Simulation summary

bare β-Ga2O3(010), reaction Ga* + CH3OH(g) → Ga(OCH3)* + H* (on O) at a top Ga atom (originally bonded to 3 O), 1.37 nm² cell / rev-vdW-DF2//r2SCAN+rVV10 (remark: not checked against measurements; the surface is metastable, as it has a lower form) / ΔE of ligand uptake: -2.54 eV
a-Al2O3 with 7.2 F/nm², reaction Al(NMe2)2* + F* + HNMe2(g) → Al(NMe2)3* + HF(g) at a top Al atom (originally bonded to 2 O and 2 F), 1.11 nm² cell / HSE06-D3(BJ)//r2SCAN+rVV10 (remark: not checked against measurements; a state may be metastable; one patch of a glass that a learned potential made; the surface is metastable, as it has a lower form) / ΔE of ligand uptake: 1.02 eV
ZnF2(110) surface, reaction Zn* + F* + HBr(g) → ZnBr* + HF(g) at a top Zn atom (originally bonded to 5 F), 1.65 nm² cell / ωB97M-V//r2SCAN+rVV10 (remark: not checked against measurements) / ΔE of ligand uptake: -0.45 eV
InF3(01-12) surface, reaction In* + F* + H(Me2amd)(g) → In(Me2amd)* + HF(g) (Me2amd = N,N'-dimethylacetamidinate) at a top In atom (originally bonded to 6 F), 1.17 nm² cell / RPBE//r2SCAN+rVV10 (remark: not checked against measurements) / ΔE of ligand uptake: 0.12 eV
SrF2(111) surface, reaction SrH* + F* + SiH4(g) → SrH2* + SiH3F(g) at a top Sr atom (originally bonded to 7 F), 1.29 nm² cell / r2SCAN+rVV10 (remark: not checked against measurements) / ΔE of ligand uptake: 1.37 eV
fluorinated (111) surface of cubic bixbyite In2O3, 3.4 F atoms/nm², reaction In* + F* + CH3OH(g) → In(OCH3)* + HF(g) at a top In atom (originally bonded to 3 O and 3 F), 1.78 nm² cell / HSE06-D3(BJ)//r2SCAN+rVV10 (remark: not checked against measurements) / ΔE of ligand uptake: -0.01 eV
uncovered monoclinic HfO2 (-111), reaction Hf(hfac)3* + Hhfac(g) → Hf(hfac)4* + H* (on O) at a top Hf atom (originally bonded to 6 O), 1.31 nm² cell / RPBE//r2SCAN+rVV10 (remark: not checked against measurements; a state may be metastable; crowded by its periodic images) / ΔE of ligand uptake: 1.34 eV
LaF3(0001), reaction La(OCH3)* + F* + CH3OH(g) → La(OCH3)2* + HF(g) at a top La atom (originally bonded to 9 F), 1.33 nm² cell / HSE06-D3(BJ)//r2SCAN+rVV10 (remark: not checked against measurements) / ΔE of ligand uptake: 0.45 eV
ScF3(100) (6-fold coordinated site), reaction Sc* + F* + SiCl4(g) → ScCl* + SiFCl3(g) at a top Sc atom (originally bonded to 6 F), 1.62 nm² cell / HSE06-D3(BJ)//r2SCAN+rVV10 (remark: not checked against measurements) / ΔE of ligand uptake: -0.39 eV
HfF4(100), reaction Hf(hfac)* + F* + Hhfac(g) → Hf(hfac)2* + HF(g) at a top Hf atom (originally bonded to 6 F), 1.52 nm² cell / HSE06-D3(BJ)//r2SCAN+rVV10 (remark: not checked against measurements; a state may be metastable; crowded by its periodic images) / ΔE of ligand uptake: 0.13 eV
LiF(100) surface, reaction Li* + NH3(g) → Li(NH3)* at a top Li atom (originally bonded to 5 F), 1.18 nm² cell / ωB97M-V//r2SCAN+rVV10 (remark: not checked against measurements) / ΔE of ligand uptake: -0.37 eV
ZrF4 (β polymorph), (-111) surface, reaction Zr(CH3)3* + F* + Al(CH3)3(g) → Zr(CH3)4* + AlF(CH3)2(g) at a top Zr atom (originally bonded to 6 F), 1.80 nm² cell / RPBE//r2SCAN+rVV10 (remark: not checked against measurements) / ΔE of ligand uptake: 0.47 eV